Ti-Bi compound Ti2Bi (space group I4/mmm, tetragonal) | DFT (PBEsol) | density: 8.54 g/cc | E_hull (compound itself excluded from the hull): 22 meV atom⁻¹ | total density of states (TDOS) at E_F: 1.20 per eV per atom
barium tantalum oxide BaTaO3 (space group Pm-3m, cubic) | r2SCAN meta-GGA | density: 8.88 g/cc | E_hull (compound itself excluded from the hull): 40 meV atom⁻¹ | crystal binding energy relative to isolated atoms: 6.85 eV per atom | total density of states (TDOS) at E_F: 0.23 per eV per atom
Sc2MgCu3 (space group P-3m1) | r2SCAN meta-GGA | density: 5.16 g/cc | E_hull (compound itself excluded from the hull): 11 meV atom⁻¹ | crystal binding energy relative to isolated atoms: 3.79 eV per atom | total density of states (TDOS) at E_F: 0.60 per eV per atom
Ta-Mo-Ni compound TaMoNi6 (space group Pmm2, orthorhombic) | r2SCAN meta-GGA | density: 11.12 g/cc | E_hull (compound itself excluded from the hull): 0 meV atom⁻¹ | crystal binding energy relative to isolated atoms: 5.36 eV per atom | total density of states (TDOS) at E_F: 0.66 per eV per atom
neodymium thorium antimonide NdThSb2 (space group I41/amd, tetragonal) | r²SCAN+rVV10 | density: 7.99 g/cc | E_hull (compound itself excluded from the hull): -3 meV atom⁻¹ | total density of states (TDOS) at E_F: 0.43 per eV per atom
In3AlP4 (space group P-43m) | r²SCAN+rVV10 | density: 4.27 g/cc | E_hull (compound itself excluded from the hull): 9 meV atom⁻¹ | crystal binding energy relative to isolated atoms: 3.67 eV per atom
K2LiInF6 (space group Fm-3m) | r2SCAN meta-GGA | density: 3.77 g/cc | E_hull (compound itself excluded from the hull): -11 meV atom⁻¹ | crystal binding energy relative to isolated atoms: 4.13 eV per atom
Sc2BC2 (space group I4/mmm, tetragonal) | r2SCAN meta-GGA | density: 3.50 g/cc | E_hull (compound itself excluded from the hull): -21 meV atom⁻¹ | crystal binding energy relative to isolated atoms: 6.60 eV per atom | total density of states (TDOS) at E_F: 0.35 per eV per atom
CaEuTbNbO6 (space group P-1) | r2SCAN meta-GGA | density: 6.61 g/cc | E_hull (compound itself excluded from the hull): 8 meV atom⁻¹
calcium zinc selenide CaZnSe2 (space group Pmn21, orthorhombic) | r²SCAN+rVV10 | density: 4.61 g/cc | crystal binding energy relative to isolated atoms: 3.77 eV per atom
Ag2SiS3 (space group P21/c, monoclinic) | r2SCAN meta-GGA | density: 4.38 g/cc | E_hull (compound itself excluded from the hull): 3 meV atom⁻¹ | crystal binding energy relative to isolated atoms: 3.67 eV per atom; vs experiment: density = 4.3988 g/cm³ (monoclinic, calculated from X-ray cell)
chalcopyrite BeSiAs2 (space group I-42d, tetragonal) | r2SCAN meta-GGA | density: 4.10 g/cc | E_hull (compound itself excluded from the hull): -118 meV atom⁻¹ | crystal binding energy relative to isolated atoms: 3.85 eV per atom
thallium lead selenide TlPb4Se5 (space group I4/m, tetragonal) | r2SCAN meta-GGA | density: 8.13 g/cc | E_hull (compound itself excluded from the hull): 20 meV atom⁻¹ | crystal binding energy relative to isolated atoms: 3.19 eV per atom | total density of states (TDOS) at E_F: 0.27 per eV per atom
gadolinium palladium oxide GdPd2O4 (space group I41/a, tetragonal) | r2SCAN meta-GGA | density: 8.53 g/cc | E_hull (compound itself excluded from the hull): -20 meV atom⁻¹ | crystal binding energy relative to isolated atoms: 5.13 eV per atom | total density of states (TDOS) at E_F: 0.46 per eV per atom
YMn2O5 (space group Pbam) | r2SCAN meta-GGA | density: 5.33 g/cc | E_hull (compound itself excluded from the hull): -58 meV atom⁻¹ | crystal binding energy relative to isolated atoms: 5.83 eV per atom
lead oxide PbO (space group Cmcm, orthorhombic) | r²SCAN+rVV10 | density: 9.70 g/cc | E_hull (compound itself excluded from the hull): 53 meV atom⁻¹ | crystal binding energy relative to isolated atoms: 4.19 eV per atom; vs experiment: PbO (phase not stated): density = 9.3 g/cm³, cohesive energy = 661.5 kJ/mol, or 3.428 eV per atom (298 K)